At the optPBE-vdW level, Sr2PbSnO [#123] shows a formation enthalpy of -1.30 eV/atom. At the PET-OMAD-S (machine-learned potential) level, Zn2PN3 [#36] shows a formation enthalpy of -0.52 eV/atom. At the DFT (r2SCAN) level, the neutral Sb vacancy (VSb) (site 4 of 4) in InGa4AlSb6 [#8] (36-atom cell, from the pure elements) (remark: doubtful) shows a formation energy E_f of 2.93 eV. According to DFT (PBEsol), the (11-20) surface of HfTiAsP [#164] (9.0 Å film) has a D(E) averaged from about 0.2 eV below to about 0.2 eV above EF of 0.582 states/eV per atom.